With G0W0@ωB97X-D3(BJ)//ωB97X-D3(BJ), we obtain for gaseous AlMe(vinyl) (name: methyl(vinyl)aluminium) (remark: not checked against measurements) a binding energy of occupied level 1 (counted from the highest, with levels of like energy grouped) of 7.4 eV, a binding energy of occupied level 2 (counted from the highest, with levels of like energy grouped) of 10.1 eV, a binding energy of occupied level 3 (counted from the highest, with levels of like energy grouped) of 10.4 eV, a binding energy of occupied level 4 (counted from the highest, with levels of like energy grouped) of 12.2 eV, a binding energy of occupied level 5 (counted from the highest, with levels of like energy grouped) of 12.7 eV and a binding energy of occupied level 6 (counted from the highest, with levels of like energy grouped) of 13.9 eV.
Calculations on a free-standing 0.98 nm thick (0001) film of Ta2N (P-3m1) (6 atomic layers, both faces Ta-terminated and cut 1.26 Å above the next N layer) with PBEsol on rescaled r2SCAN geometries yield a density of states at the Fermi level of 0.504 states/(eV atom).
Calculations on interstitial hydrogen in amorphous indium tungsten oxide (In:W = 5:1) (site-averaged) with DD-PBE0 + transition-state theory with r2SCAN prefactors (remark: a learned potential made the glass; not checked against measurements; leaves out hops that are too fast for the theory, which lowers the mean) yield a log10 of the lowest-barrier hop's rate per second (charge +1, the proton moves to another O, at 250 °C) of 5.4 and a log10 of the lowest-barrier hop's rate per second (charge +1, the proton moves to another O, at 400 °C) of 7.1.
Calculations on initially bare hexagonal La2O3(0001), after adsorbing 1.7 HCl per nm² (1.20 nm² cell) with r2SCAN+rVV10 yield a mean Bader charge (added Cl bonded to 3 La) of -0.78 e and a mean Cl-La bond length (added Cl bonded to 3 La) of 3.093 Å.
With r2SCAN+rVV10 on r2SCAN geometries, we obtain for cleavage on the (101) plane of TiO2 (P42/mnm) (rutile-type structure, cut between atomic planes 0.97 Å apart, with O outermost on both sides, reconstructed in a cell of 5.46 × 9.19 Å) (remark: not checked against measurements; may depend on the slab's thickness) a relaxed work of separation (both faces together, for the lowest structure found in r2SCAN) of 2.09 J/m².
Calculations on a surface O atom (bonded to Ga and In, and to Zr of the adsorbate; 0.4 Å below the adsorbate-free surface's top heavy atom) beside reacted Zr(NEtMe)4 (turned into C12H33N4Zr (with H from the slab, on Ga and O)) on amorphous InGaZnO4 with 6.9 OH per nm² (coverage 0.43 per nm²) with HSE06 ΔSCF on r2SCAN+rVV10 geometries (remark: its lab check passed, but had no case like this; one small patch, and a learned potential made the glass; the surface is metastable, as it has a lower form; other products may be lower) yield a core-level O 1s binding energy (from the vacuum level of the adsorbate-free surface, calibrated to one measured line) of 534.34 eV and a core-level O 1s binding-energy shift (relative to the substrate's own line) of -0.19 eV.
With RPBE on r2SCAN geometries, we obtain for Rh on Ni's site in NiSi (Pnma) (rich limits set by the pure elements or spontaneous vacancies, ignoring other compounds) (remark: not checked against measurements) a solution energy (Ni-rich, Rh from bulk Rh) of -0.64 eV and a solution energy (Si-rich, Rh from bulk Rh) of -1.56 eV.
With r2SCAN with HSE06 band edges, we obtain for fluorine at an interstitial site in cubic Al8SbAs7 (F-43m) (ordered alloy, under the most favorable growth conditions for the defect, Δμ_F = -4.99 eV relative to the elemental phase) (remark: a lower state may be missing; not checked against measurements) a formation energy with Fermi level at valence band top (charge +1) of 2.09 eV, a formation energy with Fermi level at valence band top (charge 0) of 2.35 eV, a formation energy with Fermi level at valence band top (charge -1) of 2.53 eV and a formation energy with Fermi level in mid gap of 1.70 eV.
With HSE06//r2SCAN+rVV10, we obtain for the reaction O(surface) + 1/2 S2(g) → S(surface) + 1/2 O2(g) on initially bare α-MoO3(010), after replacing 1.5 O per nm² by S (in-plane supercell area: 1.29 nm2) (remark: not checked against measurements; the slab may be too thin) a mean reaction energy (from zero up to this coverage) of 1.60 eV.
With LDA, we obtain for zb-Zn0.67Mg0.33O:Ce with Ce on 4.17% of cation sites and compensating cation vacancies on 4.17% (zero stress, one Zn28Mg16Ce2O48 special quasirandom structure (SQS)) (remark: the same calculation in HSE06 missed its lab check) a calculated band gap (counting any defect levels) of 0.8 eV.
Calculations on a near-interface V_O–S defect in the a-Al2O3/β-Ga2O3(-201) stack (in the amorphous Al2O3, 1.1 Å away from interface 1) with HSE06 (remark: one site in one model; a lower structure may be missing; includes a wider rearrangement of the stack; not checked against measurements) yield a binding energy (positive if bound) relative to a free S atom (charge +2 before and after) of 2.21 eV.
Calculations on the reaction Zr(NMe2)4 → Zr(NMe2)3* + NMe2* (dissociative adsorption) on clean wurtzite ZnO(10-10) surface (1.34 nm² simulation cell) with rev-vdW-DF2//r2SCAN+rVV10 (remark: not checked against measurements) yield an adsorption energy before reaction (negative if bound) of -3.49 eV, a reaction energy (from the separated reactants to the product) of -3.41 eV and a reaction energy (from the separated reactants to the product, at the best site found) of -3.89 eV.
Calculations on the Sb vacancy in GaSb-I (defects of charge +3 at 1 × 10²⁰ cm⁻³, no scattering by free electrons or holes) with PBEsol (partly with r2SCAN force constants) + T-matrix and Boltzmann transport (remark: the same calculation in r2SCAN missed its lab check on dopants that give free carriers; the defect's scattering is probably a little low; the host's gap nearly or wholly closes in this functional; a lower structure may have been missed; this charge state may not be the stable one) yield a reduction of the lattice thermal conductivity at 300 K of 72 % and an added thermal resistivity at 300 K of 87 m K/kW.
Calculations on a Mo atom (bonded to 6 F, and to P of the surface) of intact adsorbed MoF6 on clean (110) surface of InP (areal coverage of 0.68 per square nanometer) with HSE06 ΔSCF on r2SCAN+rVV10 geometries (remark: its lab check passed, but had no case like this; its calibration, in a metal, may not carry over; less sure, as electrons probably drifted into a level that the hole pulls down; functionals disagree widely; less sure for a transition metal in a compound) yield a core-level Mo 3d5/2 binding energy (from the vacuum level of the adsorbate-free surface, calibrated to one measured line) of 238.78 eV.
Calculations on a near-interface V_O–Cl defect in the a-SiO2/β-Ga2O3(-201) stack (1.0 Å deep, β-Ga2O3 side of interface 1) with HSE06 (remark: one site in one model; not checked against measurements) yield a binding energy (positive if bound) relative to a free Cl atom (charge +1 before and after) of 4.10 eV, a binding energy (positive if bound) relative to a free Cl atom (charge 0 before and after) of 2.23 eV, a binding energy (positive if bound) relative to a free Cl atom (Fermi level at the VBM of β-Ga2O3) of 1.46 eV, a binding energy (positive if bound) relative to a free Cl atom (Fermi level at mid-gap of β-Ga2O3) of 3.56 eV and a binding energy (positive if bound) relative to a free Cl atom (Fermi level at the CBM of β-Ga2O3) of 2.23 eV.
Calculations on a Ga atom (bonded to 4 O at 1.84 to 1.89 Å) in a-InGaO (In:Ga = 1:1) (non-defective cell, melt-quench realization 7) with r2SCAN (remark: such values missed their lab check; a learned potential made the glass) yield a quadrupole coupling C_Q of ⁷¹Ga of 15.5 MHz and a field-gradient asymmetry η of 0.37.
With r2SCAN, we obtain for a pair made of hydrogen at an interstitial site and silicon incorporated on the aluminum sublattice in sapphire (Al2O3) (spin magnetic moments of 0 and 1 μB in charge states +2 and +1, respectively) (remark: it has rearranged away from the named sites; one charge is never the lowest (negative U); the pair isn't bound at some charges; one vibration describes it poorly; from an extrapolated curve; such values missed their lab check) a Huang Rhys factor (charge +1, from the geometry of charge +2) of 55.
With HSE06, we obtain for Pt on Si's site with added H near the interface of SiO2 on Si0.75Ge0.25(001) strained to Si (3.4 Å deep in Si0.75Ge0.25, measured from interface 1) (remark: one site in one model) a net spin moment (charge state -1) of 0.00 μB.
Calculations on rhenium incorporated on the cadmium sublattice in cubic Mg3CdTe4 (P-43m) (ordered phase of the alloy, optimal growth conditions for incorporation, chemical potentials of 0 eV (Re) and -0.78 eV (Cd) relative to their elemental references) with r2SCAN+rVV10 with HSE06 band edges (remark: not checked against measurements) yield a formation energy with Fermi level at valence band top (charge +2) of 2.21 eV, a formation energy with Fermi level at valence band top (charge +1) of 2.79 eV, a formation energy with Fermi level at valence band top (charge -1) of 6.72 eV and a formation energy with Fermi level at valence band top (charge -2) of 10.38 eV.
Calculations on Ti substituting for Ni at the coincidence interface of NiAl(110) with two sheets of graphene (one solute atom per 1.04 nm², matched at 9:20 surface cells, rotated by 30°, graphene strained by 0.8% and -1.2%) with r2SCAN+rVV10 (remark: the same calculation in r2SCAN missed its lab check; an idealized interface, with no sites tried inside the graphene) yield a Rice-Wang change in the work of separation per solute atom (negative if embrittling) (solute on the graphene fracture surface) of 4.08 eV and a change in the work of separation per area (solute on the graphene fracture surface) of 0.63 J/m².
Calculations on a (001)-oriented anatase TiO2/ZrO2 superlattice ((2,1) stacking, σ = 0, space group C2/c, a ≤ b in the ideal anatase cell, single domain, 0 K, clamped (fixed-strain) response) with LDA (remark: the same calculation in r2SCAN+rVV10 missed its lab check; one mode may be slightly unstable) yield a mean static permittivity of 39.9, a static permittivity normal to the layers of 21.4, a static permittivity along a of 49.1, a static permittivity along b of 49.1 and a static permittivity along c of 21.4.
With r2SCAN, we obtain for a free-standing 0.86 nm diameter [001] nanowire of IrSi (Pnma) (26 atoms per repeat, as Ir13Si13, 300 K, current along the wire) (remark: not checked against measurements) a ballistic conductance of 1.90 G₀, a ballistic conductance per cross-sectional area of 0.251 ×10¹⁵ S/m², a ratio to the bulk's ballistic conductance per area of 0.788 and a ratio to the bulk's conductivity (at the same constant relaxation time) of 0.540.
With r2SCAN, we obtain for a Zn atom (bonded to 4 O; 3.46 Å from the defect) at an O vacancy holding two H (charge 0; as two H on metals; the missing O was bonded to 1 In and 3 Zn; nearest metals In at 2.0 Å, Zn at 2.1 Å, Zn at 2.1 Å, Zn at 2.3 Å and In at 3.3 Å) in amorphous In-Zn oxide (In:Zn = 1:3) (remark: such values missed their lab check; a learned potential made the glass) a quadrupole coupling C_Q of ⁶⁷Zn of 14.1 MHz and a field-gradient asymmetry η of 0.63.
With r2SCAN+rVV10, we obtain for the band of the rock of CH3 bonded to O (4 modes per cell) at the reacting site after the step O-Hf(OMe)3* → O-HfH(OMe)2* + H2C=O (earlier: Hf(OMe)4 monomer binds at O-H and loses OMe as MeOH) on α-cristobalite SiO2(101) with 4.9 single silanols per nm² (1.6 nm² cell) (remark: such values missed their lab check in r2SCAN+rVV10; the product may have lower forms) a harmonic wavenumber of the band's lowest mode of 1172 cm-1 and a harmonic wavenumber of the band's highest mode of 1183 cm-1.